loss of one H atom from adsorbed CH2CH2OH to the Co(0001) surface, leaving CH2CHOH* and H*
functional: RPBE//rev-vdW-DF2
remark: not checked against measurements
reaction energy (each species adsorbed separately): -0.17 eV

hydrogen abstraction from CH3OH* by acac*, yielding CH3O* and Hacac*, on Ir(211), Hacac: acetylacetone (enol), acac: acetylacetonate
functional: r2SCAN+rVV10//rev-vdW-DF2
remark: not checked against measurements
reaction energy (each species adsorbed separately): -0.21 eV

bare C54-TiSi2(001) slab, reaction MoCl5 → MoCl4* + Cl* at a full inhibitor layer of aniline (bound by aniline → C6H6N* + H*; 4.5 per nm²), simulation cell cross-section 1.57 nm²
functional: r2SCAN+rVV10
remark: not checked against measurements; other bonds change too; the inhibitors move aside, over an unknown barrier; the slab has a lower form
reaction energy (from the separated reactants to the adsorbed products): -0.26 eV

loss of one Cl atom from adsorbed SiHCl3 to the Mo(321) surface, leaving SiHCl2* and Cl*
functional: rev-vdW-DF2
remark: not checked against measurements
reaction energy (each species adsorbed separately): -3.59 eV

otherwise H-covered Si(001)-2×1, reaction GeH3* → GeH* + H2(g) (elimination from an adsorbed fragment; the group's H leaves with one of its own H atoms) at the two atoms of one dimer (Si-GeH3 and Si-H), 2.36 nm² cell
functional: HSE06-D3(BJ)//r2SCAN+rVV10
remark: not checked against measurements; the surface rearranged as it relaxed
reaction energy (to the separated products): 1.45 eV
reaction energy (to the adsorbed products, before desorption): 1.34 eV
desorption energy of the gaseous product: 0.11 eV

bare Ru(0001), reaction RuO4 → RuO3* + O* at a full inhibitor layer of trichloro(propyl)silane (bound by Si(nPr)Cl3 → SiC3H7Cl* + 2 Cl*; 1.3 per nm²), 1.57 nm² cell
functional: optB88-vdW//r2SCAN+rVV10
remark: not checked against measurements; other bonds change too
reaction energy (from the separated reactants to the adsorbed products): -5.19 eV

the reaction C2H5* → CH3CH* + H* on Al/Ir-terminated IrAl(110)
functional: r2SCAN+rVV10//rev-vdW-DF2
remark: not checked against measurements
reaction energy (each species adsorbed separately): -0.23 eV

pristine (100) surface of TiN, reaction [C4H4N]* + Ru(tmm)(CO)3 → [C4H4N]Ru(tmm)(CO)2* + CO (Ru(tmm)(CO)3 = tricarbonyl(trimethylenemethane)ruthenium) at a full inhibitor layer of pyrrole (bound by pyrrole → C4H4N* + ½ H2; 3.9 per nm²), less one molecule per cell,, simulation cell cross-section 1.78 nm²
functional: optB88-vdW//r2SCAN+rVV10
remark: not checked against measurements
reaction energy (from the separated reactants to the adsorbed products): 0.28 eV
reaction energy (from the separated reactants to the separated products): -0.07 eV

*WF5 → *WF4 + *F on t-WSi2(112) (tetragonal phase, Si-terminated)
functional: r2SCAN+rVV10//rev-vdW-DF2
remark: this method puts whole depositions too far uphill
reaction energy (each species adsorbed separately): -0.75 eV

H-covered diamond(111), reaction H* + H* → H2(g) (recombinative desorption) at two neighbouring top atoms (C-H and C-H), slab area 0.88 nm² per cell
functional: r2SCAN+rVV10
remark: not checked against measurements
reaction energy (to the separated products): 4.12 eV

the reaction SiF3I* → SiF3* + I* on Si-terminated Mo3Si(110)
functional: rev-vdW-DF2
remark: not checked against measurements
reaction energy (each species adsorbed separately): -1.11 eV

a-SiO2 with an OH site density of 4.1 sites/nm², reaction O-H* + SiMe3(NMe2) → O-SiMe3* + HNMe2 (SiMe3(NMe2) = (dimethylamino)trimethylsilane), simulation cell cross-section 1.45 nm²
functional: rev-vdW-DF2//r2SCAN+rVV10
remark: not checked against measurements; one patch of a glass that a learned potential made; the slab has a lower form
reaction energy (from the separated reactants to the adsorbed products): -1.37 eV
reaction energy (from the separated reactants to the separated products): -0.87 eV
reaction energy (from the separated reactants to the separated products, with the surface annealed): -0.95 eV
desorption energy of the gaseous product: 0.50 eV

the reaction BHCl2* → BHCl* + Cl* on Rh(211)
functional: rev-vdW-DF2
remark: not checked against measurements
reaction energy (each species adsorbed separately): -1.03 eV

reaction SiH* → H* + Si* on Ru/Si-terminated CsCl-type RuSi(110)
functional: RPBE//rev-vdW-DF2
remark: not checked against measurements
reaction energy (each species adsorbed separately): 0.26 eV

amorphous As2Se3, reaction As-Se + H2O → As-OH + H-Se of one molecule with one As-Se bond, lowest found in a search over such bonds
functional: PBE0-D3(BJ) on r2SCAN+rVV10 geometries
remark: the same calculation in r2SCAN+rVV10 missed its lab check on reaction energies; a learned potential made the glass; includes a lasting rearrangement of the glass
reaction energy (from the free gas and the empty glass, negative if favourable): 0.22 eV

H atom transfer from adsorbed SiH3N(CH3)2 to the Si-terminated TaSi2(10-12) surface, leaving SiH2N(CH3)2*
functional: rev-vdW-DF2
remark: not checked against measurements
reaction energy (each species adsorbed separately): -0.44 eV

otherwise H-terminated Si(001)-(2×1), reaction GeH3* + H* → GeH2* + H2(g) (elimination from an adsorbed fragment; the group's H leaves with the other site's H) at the two atoms of one dimer (Ge-GeH3 and Ge-H), periodic surface cell, 2.36 nm²
functional: HSE06-D3(BJ)//r2SCAN+rVV10 with a ωB97M-V cluster correction
remark: not checked against measurements; the path's product lies well above the lowest
reaction energy (to the separated products): 2.37 eV
reaction energy (to the adsorbed products, before desorption): 2.21 eV
desorption energy of the gaseous product: 0.16 eV

4H-SiC(0001) with bilayer-height steps and H termination away from the reaction site, reaction SiH2(g) → SiH2* (addition to dangling bonds; the Si atom bridges the two sites) at two neighbouring atoms of a step's edge (bare C and bare C), periodic surface cell, 2.62 nm²
functional: HSE06-D3(BJ)//r2SCAN+rVV10
remark: not checked against measurements; a structure isn't fully relaxed
reaction energy (from the separated reactants to the product): -4.46 eV

reaction Co(iPr-amd)2* → Co(iPr-amd)* + iPr-amd* on Co/Si-terminated CoSi(100), iPr-amd: N,N'-diisopropylacetamidinate
functional: rev-vdW-DF2
remark: this method puts whole depositions too far uphill; close to its periodic image, so may depend on the cell's size
reaction energy (each species adsorbed separately): -0.84 eV

SiHF2(a) → SiF2(a) + H(a) on NiSi(111)-Ni/Si
functional: rev-vdW-DF2
remark: not checked against measurements
reaction energy (each species adsorbed separately): -0.52 eV

a-InGaZnO4 with an OH site density of 6.9 sites/nm², reaction HfCl4 → HfCl3* + Cl* at a full inhibitor layer of butanethiol (bound by BuSH + OH* → C4H9S* + H2O; 5.2 per nm²), simulation cell cross-section 1.16 nm²
functional: optB88-vdW//r2SCAN+rVV10
remark: not checked against measurements; a surface atom is drawn up, over an unknown barrier; in the adsorbed product the ligand only bridges to the surface; one patch of a glass that a learned potential made; the slab has a lower form
reaction energy (from the separated reactants to the adsorbed products): -0.18 eV

bare (111) face of copper, reaction HfCp(NMe2)3 → C11H22HfN3* + H* (by C-H scission; HfCp(NMe2)3 = (cyclopentadienyl)tris(dimethylamido)hafnium) at a full inhibitor layer of butanethiol (bound by BuSH → C4H9S* + ½ H2; 6.1 per nm²), less one molecule per cell,, simulation cell cross-section 1.48 nm²
functional: rev-vdW-DF2//r2SCAN+rVV10
remark: not checked against measurements; a product has no bond to the surface, and might desorb; a surface atom is drawn up, over an unknown barrier
reaction energy (from the separated reactants to the adsorbed products): 1.94 eV

GaN(10-10) (clean surface), etch step (*N)2(*NCl)GaCl → the surface without it + GaCl(g) (GaCl leaving; once the site has reacted with 1 Cl2), supercell cross-section 0.99 nm²
functional: RPBE//r2SCAN+rVV10
remark: not checked against measurements; it's only for a move to another site; the product is barely a minimum
reaction energy (to the adsorbed products, before desorption): 2.68 eV

OH-terminated a-MoO3 (4.1 OH/nm²) as a model for molybdenum native oxide, reaction MoO2(acac)2 → MoO2(acac)* + acac* (with further changes of bonds; MoO2(acac)2 = bis(acetylacetonato)dioxomolybdenum), simulation cell cross-section 1.46 nm²
functional: HSE06-D3(BJ)//r2SCAN+rVV10
remark: not checked against measurements; one patch of a glass that a learned potential made
reaction energy (from the separated reactants to the adsorbed products): -1.46 eV